| compound | symmetry | case | functional | AIMD crystal volume at 900 K [A^3/atom] |
|---|---|---|---|---|
| Au₃NbTe₄ | P4̄3m | temperature: 900, phases: crystal | r²SCAN+rVV10 | 30.94 |